Computed values

| formula | space group | system | functional | remark | result |
|---|---|---|---|---|---|
| Cu6CrO8 | Fm-3m | V_Cu^0, 30-atom supercell, referenced to the pure elements | DFT-r2SCAN | doubtful: it includes the strain energy of another functional's geometry | formation energy 1.85 eV |
| MgTl2SiSe4 | I-42m | (100) surface, 7.9 Å film | AM05 | - | E_vac − E_CBM 4.75 eV |